With r²SCAN, we obtain for BaAgPb₆ [#123] a density of 9.182 g/cm³, a mean distance to the nearest neighbour of 3.189 Å, a lattice constant a of 5.043 Å, a lattice constant c of 10.59 Å and a mean distance from the Pb site to its 5 nearest neighbours of 3.201 Å.
Calculations on PtBi₂SnO₆ [#146] with r²SCAN yield a density of 9.731 g/cm³, a mean distance to the nearest neighbour of 2.164 Å, a lattice constant a of 5.852 Å, a lattice constant c of 14.29 Å and a mean distance from the Bi site to its 6 nearest neighbours of 2.412 Å.
Calculations on CaCuCl₆ [#148] with GGA-PBEsol yield a density of 2.938 g/cm³, a mean distance to the nearest neighbour of 2.356 Å, a lattice constant a of 5.897 Å, a lattice constant c of 17.81 Å and a mean distance from the Cl site to its first shell of neighbours of 2.297 Å.
Experiment gives unstrained Si (α) a density of 2.33 g/cm³ (298 K). With GGA-PBEsol, we obtain for Si [#221] ((001) plane strained biaxially by +1.5%) (remark: doubtful: the k-mesh, or the interpolation on it, may be too coarse) a density of 2.844 g/cm³, a mean distance to the nearest neighbour of 2.512 Å, a shortest distance from Si to its first shell of neighbours of 2.512 Å and a strain normal to the (001) plane of -0.216 %.
Calculations on CoFe₅ [#38] with GGA-PBEsol (remark: doubtful) yield a density of 9.459 g/cm³, a mean distance to the nearest neighbour of 2.384 Å, a lattice constant a of 3.865 Å, a lattice constant b of 2.422 Å, a lattice constant c of 12.68 Å and a mean distance from the Fe site to its 12 nearest neighbours of 2.409 Å.
Calculations on NbMoSeTe3 [P-6m2] with r2SCAN+rVV10 yield a density of 7.166 g/cm³, a mean distance to the nearest neighbour of 2.713 Å, a lattice constant a of 3.559 Å, a lattice constant c of 27.48 Å and a mean distance from the Nb site to its 6 nearest neighbours of 2.702 Å.
Calculations on CuSnF₆ [#87] with GGA-PBEsol yield a density of 4.104 g/cm³, a mean distance to the nearest neighbour of 1.936 Å, a lattice constant a of 5.404 Å, a lattice constant c of 8.209 Å and a mean distance from the Sn site to its 6 nearest neighbours of 1.985 Å.
With r²SCAN, we obtain for LaSeO [#64] a density of 6.177 g/cm³, a mean distance to the nearest neighbour of 2.399 Å, a lattice constant a of 13.60 Å, a lattice constant b of 6.084 Å, a lattice constant c of 6.078 Å and a mean distance from the Se site to its first shell of neighbours of 2.387 Å.
With r²SCAN, we obtain for Ir2PtNiSi4 [Amm2] a density of 11.75 g/cm³, a mean distance to the nearest neighbour of 2.388 Å, a lattice constant a of 3.565 Å, a lattice constant c of 10.02 Å and a mean distance from the Ir site to its 11 nearest neighbours of 2.687 Å.
Calculations on CaMnAu₂ [#225] with GGA-PBEsol yield a density of 10.65 g/cm³, a mean distance to the nearest neighbour of 2.915 Å, a lattice constant a of 6.732 Å and a mean distance from the Ca site to its 8 nearest neighbours of 2.915 Å.
With r²SCAN, we obtain for Al2Zr2Se3S3 [Pm] a density of 4.436 g/cm³, a mean distance to the nearest neighbour of 2.517 Å, a lattice constant a of 6.363 Å, a lattice constant b of 6.058 Å, a lattice constant c of 6.378 Å and a β of the conventional cell of 119.9 °.
Calculations on Nb₄Te₇Se [#8] with r2SCAN+rVV10 yield a density of 6.903 g/cm³, a mean distance to the nearest neighbour of 2.740 Å, a lattice constant a of 28.49 Å, a lattice constant b of 3.660 Å, a lattice constant c of 6.350 Å and a β of the conventional cell of 102.5 °.
Calculations on Li₄LuSc₃Te₈ [#12] with HSE06 yield a density of 5.437 g/cm³, a mean distance to the nearest neighbour of 2.921 Å, a lattice constant a of 13.74 Å, a lattice constant b of 8.350 Å, a lattice constant c of 9.970 Å and a β of the conventional cell of 133.5 °.
With HSE06, we obtain for Ag2CdGeS3Se [Cm] a density of 4.972 g/cm³, a mean distance to the nearest neighbour of 2.373 Å, a lattice constant a of 8.098 Å, a lattice constant b of 7.987 Å, a lattice constant c of 7.170 Å and a β of the conventional cell of 124.0 °.
Calculations on Cd₂Hg₃S₅ [#160] with r²SCAN yield a density of 6.333 g/cm³, a mean distance to the nearest neighbour of 2.558 Å, a lattice constant a of 4.187 Å, a lattice constant c of 51.14 Å and a mean distance from the S site to its 4 nearest neighbours of 2.562 Å.
With r2SCAN+rVV10, we obtain for TiMoReTe6 [Cm] a density of 7.731 g/cm³, a mean distance to the nearest neighbour of 2.716 Å, a lattice constant a of 17.49 Å, a lattice constant b of 3.591 Å, a lattice constant c of 8.107 Å and a β of the conventional cell of 112.4 °.
With r²SCAN, we obtain for Co3Pt2Ni [P3m1] a density of 13.70 g/cm³, a mean distance to the nearest neighbour of 2.538 Å, a lattice constant a of 2.646 Å, a lattice constant c of 12.51 Å and a mean distance from the Co site to its 12 nearest neighbours of 2.595 Å.
Calculations on Ga₃BN₂As₂ [#6] with r²SCAN yield a density of 5.699 g/cm³, a mean distance to the nearest neighbour of 1.911 Å, a lattice constant a of 4.882 Å, a lattice constant b of 3.441 Å, a lattice constant c of 6.901 Å and a β of the conventional cell of 91.04 °.
Calculations on Co2NiAl [P4/mmm] with r²SCAN yield a density of 7.509 g/cm³, a mean distance to the nearest neighbour of 2.425 Å, a lattice constant a of 3.429 Å, a lattice constant c of 3.829 Å and a mean distance from the Al site to its 12 nearest neighbours of 2.521 Å.
Calculations on LuClAt₂ [#160] with HSE06+D3 yield a density of 7.270 g/cm³, a mean distance to the nearest neighbour of 3.034 Å, a lattice constant a of 4.591 Å, a lattice constant c of 23.66 Å and a mean distance from the Lu site to its 3 nearest neighbours of 2.651 Å.
With GGA-PBEsol, we obtain for CuMoF₆ [#148] a density of 4.349 g/cm³, a mean distance to the nearest neighbour of 1.936 Å, a lattice constant a of 5.074 Å, a lattice constant c of 14.05 Å and a mean distance from the Cu site to its 6 nearest neighbours of 2.086 Å.
As measured, CoPtF6 (R-3) has a density of 6.09 g/cm³ (LiSbF6 type, powder) and a = 5, c = 13.82 Å (LiSbF6 type, powder). Calculations on CoPtF6 [R-3] with GGA-PBEsol yield a density of 6.241 g/cm³, a lattice constant a of 4.993 Å, a lattice constant c of 13.61 Å and a mean distance from the Co site to its 6 nearest neighbours of 1.971 Å.
With r²SCAN, we obtain for BeHg₂SSe₂ [#156] a density of 8.348 g/cm³, a mean distance to the nearest neighbour of 2.651 Å, a lattice constant a of 3.761 Å, a lattice constant c of 9.746 Å and a mean distance from the Be site to its 6 nearest neighbours of 2.502 Å.
With r²SCAN, we obtain for Na₂SnCl₄I₂ [#139] a density of 3.317 g/cm³, a mean distance to the nearest neighbour of 2.761 Å, a lattice constant a of 6.965 Å, a lattice constant c of 11.56 Å and a mean distance from the Na site to its 12 nearest neighbours of 3.693 Å.
Calculations on KCuS [#63] with r²SCAN yield a density of 3.469 g/cm³, a mean distance to the nearest neighbour of 2.623 Å, a lattice constant a of 3.961 Å, a lattice constant b of 6.860 Å, a lattice constant c of 9.493 Å and a mean distance from the K site to its 2 nearest neighbours of 3.295 Å.
With rev-vdW-DF2, we obtain for W₃TaS₈ [#187] a density of 7.481 g/cm³, a mean distance to the nearest neighbour of 2.430 Å, a lattice constant a of 3.207 Å, a lattice constant c of 24.64 Å and a mean distance from the Ta site to its 6 nearest neighbours of 2.451 Å.
With r²SCAN, we obtain for YBO₃ [#167] a density of 4.129 g/cm³, a mean distance to the nearest neighbour of 1.561 Å, a lattice constant a of 4.980 Å, a lattice constant c of 16.60 Å and a mean distance from the Y site to its 6 nearest neighbours of 2.283 Å.
With rev-vdW-DF2, we obtain for GeSn10C3 [R3m] a density of 6.559 g/cm³, a mean distance to the nearest neighbour of 2.580 Å, a lattice constant a of 3.471 Å, a lattice constant c of 94.33 Å and a mean distance from the Sn site to its first shell of neighbours of 2.969 Å.
With HSE06, we obtain for TlCuTiSe3 [P21/m] a density of 6.594 g/cm³, a mean distance to the nearest neighbour of 2.596 Å, a lattice constant a of 8.210 Å, a lattice constant b of 3.743 Å, a lattice constant c of 9.864 Å and a β of the conventional cell of 113.3 °.
Calculations on In₂Al₂NAs₃ [#156] with r²SCAN yield a density of 4.902 g/cm³, a mean distance to the nearest neighbour of 2.317 Å, a lattice constant a of 3.966 Å, a lattice constant c of 12.99 Å and a mean distance from the N site to its 4 nearest neighbours of 2.203 Å.
With r²SCAN, we obtain for LaNi2In [Amm2] a density of 8.058 g/cm³, a mean distance to the nearest neighbour of 2.581 Å, a lattice constant a of 4.053 Å, a lattice constant b of 3.903 Å, a lattice constant c of 9.670 Å and a shortest distance from Ni to another atom of 2.439 Å.
With r²SCAN, we obtain for Fe3Ge [Pm-3n] a density of 8.069 g/cm³, a mean distance to the nearest neighbour of 2.380 Å, a lattice constant a of 4.624 Å and a mean distance from the Fe site to its 14 nearest neighbours of 2.687 Å.